DFT results

At the ωB97M-V/C-PCM//B3LYP-D4 level, the aqueous SiF3-CH2SiH3 + OH⁻ reaction (Si-C bond broken, SiC or SiCO cluster model) (extra explicit waters: 3, etchant: 1 M, mechanism: associative) (remark: this method missed its lab check; no saddle was found, so a constrained structure stands in for it) shows a Gibbs energy of the first transition state relative to the separated reactants (Si-O forms and H transfer, 25 °C) of 39.9 kJ/mol. According to r²SCAN with semicore states, a Zn atom (bonded to 4 O at 1.91 to 2.23 Å) in amorphous In-Ga-Zn oxide (In:Ga:Zn = 1:1:2) (defect-free, quenched sample 1) (remark: such values missed their lab check; a learned potential made the glass) has a quadrupole coupling C_Q of ⁶⁷Zn of 31.4 MHz. According to r²SCAN-D4/SMD//B3LYP-D4, the cleavage of the Si–O bond by HCl in water for the Si(OH)3-OSi(OH)3 cluster model of SiO2 (explicit solvation by 3 extra waters, 1 molar etchant in preassociated form, associative channel) (remark: this method missed its lab check; the change with temperature is unreliable) has a log10 of the Eyring rate per bond in s⁻¹ (80 °C, 1 mol/L of preassociated etchant) of -1.3. At the HSE06 ΔSCF on r²SCAN+rVV10 geometries level, a C atom (in CH3; bonded to 3 H, and to Si of the surface) of reacted AlMe3 (split into C2H6Al (on O) and CH3 (on Si)) on SiO2 (amorphous, 4.1 surface OH per nm²) (adsorption density 0.69 nm⁻²) (remark: not checked against measurements; one small patch, and a learned potential made the glass; the surface is metastable, as it has a lower form; other products may be lower) shows a core-level C 1s binding-energy shift (relative to C bonded to 3 H and Al in gaseous AlMe3) of 1.14 eV. According to r²SCAN, (111) cleavage through a layer of substitutional Re on Cu sites in copper (Cu) (space group Fm-3m) (Re areal density 4.52 nm⁻², i.e. 1 per 4 in-plane primitive cells, uncharged cell, interlayer spacing 2.06 Å at the cut) has a rigid separation energy (rigidly separated, far apart) of 3.437 J/m². At the r²SCAN level, NbAu2 (space group P6/mmm) (relaxed using the r2SCAN functional) (remark: the lattice has imaginary phonons at 295 K in one or more functionals) shows a product ρλ of resistivity and mean free path (constant mean free path, along a) of 30.4 ×10⁻¹⁶ Ω m², a product ρλ of resistivity and mean free path (constant mean free path, along c) of 9.37 ×10⁻¹⁶ Ω m² and a product ρλ of resistivity and mean free path (constant mean free path, from the conductivity's mean over directions) of 17.4 ×10⁻¹⁶ Ω m². According to HSE, a substitutional fluorine impurity (F_O) in an amorphous oxide of In and Ga in the atomic ratio 3:1 (O site originally coordinated by three In atoms at 2.14, 2.19 and 2.28 Å) (remark: a learned potential made the glass; not checked against measurements; one site in one model; in a larger cell the conduction band may take its electrons) has a transition level below conduction band (+1/-1) of -1.69 eV. According to ωB97X-D3(BJ), gaseous GeMe2Et (name: ethyldimethylgermanium) has a shortest Ge-C distance (center to ligand) of 1.965 Å, a longest Ge-C distance (center to ligand) of 1.970 Å and a C-Ge-C angle of 109 degrees. At the HSE06 on r²SCAN geometries level, an O atom (bonded to 3 In and 1 Ga; 3.15 Å from the defect) at an O vacancy (charge +2; the missing O was bonded to 1 In, 1 Ga and 1 Zn; nearest metals Ga at 2.2 Å, In at 2.3 Å, Zn at 2.3 Å, Zn at 2.7 Å and Zn at 3.2 Å) in a-InGaZnO4 model prepared by cooling at 3 K/ps (remark: such values missed their lab check; a learned potential made the glass) shows a quadrupole coupling C_Q of ¹⁷O of -2.18 MHz. According to r²SCAN+rVV10//rev-vdW-DF2, Si-terminated CoSi2(111) with an adlayer of SiF (surface cell area 1.12 nm²) (remark: not checked against measurements) has a mean formation energy per adsorbate (0.9 per nm², against HF(g), SiH4(g) and H2(g)) of -2.09 eV, a mean formation energy per adsorbate (3.6 per nm², against HF(g), SiH4(g) and H2(g)) of -1.96 eV, a mean formation energy per adsorbate (5.4 per nm², against HF(g), SiH4(g) and H2(g)) of -1.93 eV, a mean formation energy per adsorbate (8.1 per nm², against HF(g), SiH4(g) and H2(g)) of -1.91 eV, a mean formation energy per adsorbate (9.0 per nm², against HF(g), SiH4(g) and H2(g)) of -1.78 eV and a mean formation energy per adsorbate (9.9 per nm², against HF(g), SiH4(g) and H2(g)) of -1.68 eV. According to GGA-PBEsol, Ca-substituted perovskite SrTiO3 (7 Ca on Sr sites per 8 formula units) (one quasi-random atomic arrangement, vanishing stress tensor, symmetry Pm, pseudo-cubic axes a, b, c from shortest to longest) (remark: the same calculation in PBEsol on the r2SCAN+rVV10 structure missed its lab check) has an optical permittivity along a of 6.28, an optical permittivity along b of 6.21 and an optical permittivity along c of 6.25. According to DD-RSH-CAM, the Sn(Sc) defect in ScAl7N8 (space group Cm) (chemically ordered alloy) has a distance from the Sn atom to its nearest neighbour, N (charge +1) of 2.02 Å, a displacement of the Sn atom from the lattice site (charge +1) of 0.04 Å, a distance from the Sn atom to its nearest neighbour, N (charge -1) of 2.11 Å and a displacement of the Sn atom from the lattice site (charge -1) of 0.12 Å. According to transition-state theory on optB88-vdW//r²SCAN+rVV10, the reaction pyridine → C5H4N* + H* (by C-H scission) on bare (110) face of tungsten (surface cell area 1.13 nm², p = 10 Pa) (remark: r2SCAN+rVV10 missed its lab check on sticking probabilities) has a Arrhenius activation energy of the reaction from the adsorbed state (250 °C) of 0.64 eV, a log10 of the rate constant of the reaction from the adsorbed state in s⁻¹ (250 °C) of 7.4, a log10 of the reverse rate constant in s⁻¹ (250 °C) of 4.4 and a log10 of the reaction probability per collision (250 °C) of 0.0. At the rev-vdW-DF2//r²SCAN+rVV10 level, the reaction H(surface) + 1/2 Br2(g) → Br(surface) + 1/2 H2(g) on mixed H/Br-terminated Si(100)-(2×1), made from the one-H-per-dimer-atom surface by replacing 1.7 H per nm² with Br (1.18 nm² surface cell) (remark: r2SCAN+rVV10 missed its lab check on metals) shows a mean reaction energy (from zero up to this coverage) of -1.36 eV. At the RPBE//rev-vdW-DF2 level, the reaction COOH* → CO* + OH* on Ru(0001) (remark: not checked against measurements) shows a reaction energy (each species adsorbed separately) of -0.79 eV. At the LAK ΔSCF on r²SCAN geometries level, a Ga atom (neighbours O at 1.81, 1.85, 1.88 and 1.89 Å; nearest metal Ga at 3.00 Å; 2.45 Å from the defect) at an O vacancy (charge +2; the missing O was bonded to 2 Ga; nearest metals Ga at 2.4 Å, Ga at 2.7 Å, Ga at 3.0 Å, Ga at 3.3 Å and Ga at 3.5 Å) in amorphous Ga2O3 (remark: not checked against measurements; a learned potential made the glass; without the cell's charged background, about 0.2 eV higher per unit of positive charge) shows a core-level Ga 2p binding-energy shift (relative to its element's mean in the defect-free film) of 0.79 eV.